We ran TM on Mg2PbCl6 (P-31m) and found that its volume is 24.7 Å³/atom.
When Ga<sub>2</sub>AlZnBa (#44) is calculated with DFT-LDA, the computed band gap is 0.00 eV.
When In<sub>4</sub>S<sub>2</sub>Se<sub>3</sub>Te (#6) is calculated with r2SCAN+D3(BJ), the median of the energy distribution of optical transitions is 4.423 eV.
When Ba2CaS3 (P-3m1) is calculated with r2SCAN meta-GGA, the bulk modulus B is 49 GPa.
When Ta<sub>3</sub>B<sub>2</sub> (#127) (-1.5% biaxial strain parallel to (110)) is calculated with SG4, the volume is 12.2 Å³/atom.
When Pb2GeTe4 (P21/m) is calculated with r2SCAN meta-GGA, the volume is 34.6 Å³/atom.
When Pd<sub>3</sub>ScMg<sub>2</sub> (#123) is calculated with HSE06 hybrid DFT, the computed band gap is 0.00 eV.
When Pt2NiAgCu8 (P2/m) is calculated with MACE-MPA-0 (machine-learned potential), the bulk modulus B is 147 GPa.
We ran DFT (PBEsol) on MnRbSe<sub>2</sub> (#15) and found that its ΔH<sub>f</sub> is -0.74 eV per atom.
When Sc<sub>4</sub>O (#64) is calculated with MACE-MPA-0 (machine-learned potential) (remark: without LO-TO splitting), the highest optical phonon frequency at Γ is 382 cm-1.
When TiSi4C5 (R3m) (+2% uniaxial strain along [1-100], other dimensions held) is calculated with r2SCAN meta-GGA, the directional harmonic mean hole mass ⟨1/m<sub>h</sub>*⟩⁻¹ is 0.805 m_e, the elastic strain energy is 5.823 meV/atom and the uniaxial stress (+ tensile, − compressive) is 8.591 GPa.
When PbFCl-type NdSF is calculated with DFT (PBEsol), the total magnetic moment per atom is 1.00 μB per atom.
When Ba2PbTe3 (P-3m1) (+2% biaxial strain in the (0001) plane) is calculated with DFT (PBEsol), the computed band gap is 1.46 eV.
We ran r2SCAN meta-GGA on MgSnPAs (I212121) and found that its CBM effective mass is 0.13 m_e.
We ran MACE-MPA-0 (machine-learned potential) on BiBa<sub>2</sub>PO<sub>6</sub> (#225) and found that its bulk modulus B is 130 GPa.
When MnNF (Pmn21) is calculated with PBEsol+U, the computed direct band gap is 0.661 eV.